Computed values

Ba3SrPt3 in R-3, (11-20) surface, 9.3 Å film / rev-vdW-DF2 (remark: doubtful: it includes the strain energy of another functional's geometry) / surface energy 0.6 J/m²
YScIr(10-10) slab in P-62m, no. 189, film thickness 18.3 Å / HSE06 (remark: doubtful: it includes the strain energy of another functional's geometry) / surface energy 1.1 J/m²
Cd2In2O5 in R3m, (11-20) surface, 7.1 Å film / MACE-MPA-0 (machine-learned potential) / surface energy 0.7 J/m²
Nb₁₀C₇(110) slab in C2/m, no. 12, film thickness 9.7 Å / GAM (remark: doubtful: it includes the strain energy of another functional's geometry) / surface energy 3.5 J/m²
RbCaCO3F in P-6m2, (11-20) surface, 10.2 Å film / SevenNet-0 (machine-learned potential) / surface energy 0.4 J/m²
La₅NiTe₂(010) slab in Pbam, no. 55, film thickness 12.5 Å / HSEsol (remark: doubtful: it includes the strain energy of another functional's geometry) / surface energy 0.8 J/m²
MoPt₃(110) slab in Pmmm, no. 47, film thickness 4.5 Å / EAM (force field) / surface energy 2.1 J/m²
Mg₂Pt(101) slab in I4/mcm, no. 140, film thickness 18.9 Å / HSE06 (remark: doubtful: it includes the strain energy of another functional's geometry) / surface energy 1.2 J/m²
Ti₂CuH₂(100) slab in I4/mmm, no. 139, film thickness 6.2 Å / optB88-vdW (remark: doubtful: it includes the strain energy of another functional's geometry) / surface energy 1.9 J/m²
SrZn₃(100) slab in Pmmn, no. 59, film thickness 6.4 Å / GGA-PBEsol / surface energy 0.8 J/m²
Ni₂AuSn₂Sb₂(0001) slab in R-3m, no. 166, film thickness 8.8 Å / OFR2 (remark: doubtful: it includes the strain energy of another functional's geometry) / surface energy 0.6 J/m²
Hf₃Zn₂(110) slab in P4/mmm, no. 123, film thickness 4.6 Å / GGA-PBEsol / surface energy 1.9 J/m²